We ran DFT-PBEsol on the (100) face of Cu5Au2Pd4 [C2/m] (12.8 Å thick film) (remark: doubtful) and found that its density of states N(E) averaged over approximately E_F ± 0.2 eV is 0.401 states/eV per atom.
We ran BEEF-vdW on Sc4AsS3 [I4/mmm] and found that its density of states N(E) averaged over approximately E_F ± 0.2 eV is 0.507 states/eV per atom.
We ran HSE12s on the (010) face of In2Ni2Ca [C2/m] (9.9 Å thick film) (remark: doubtful) and found that its density of states N(E) averaged over approximately E_F ± 0.2 eV is 0.459 states/eV per atom.
We ran HISS on SnZn3Ca4 [R-3m] and found that its density of states N(E) averaged over approximately E_F ± 0.2 eV is 0.531 states/eV per atom.
When the (110) surface of V2NbTa2C5 [I4/mmm] (8.7 Å film) is calculated with optB88-vdW, the density of states N(E) averaged over approximately E_F ± 0.2 eV is 0.522 states/eV per atom.
When MnP-type ZrTe is calculated with WC, the density of states N(E) averaged over approximately E_F ± 0.2 eV is 0.435 states/eV per atom.
We ran DFT-PBEsol on the (110) surface of ScAuZnIn [F-43m] (7.0 Å film) (remark: doubtful) and found that its density of states N(E) averaged over approximately E_F ± 0.2 eV is 0.639 states/eV per atom.
We ran hybrid DFT (HSE06) on a (110)-oriented film of In3PdSc4 (thickness: approx. 9 Å, indexing: ordered cell, substitution: Tl for outermost In) and found that its density of states N(E) averaged over approximately E_F ± 0.2 eV is 0.523 states/eV per atom.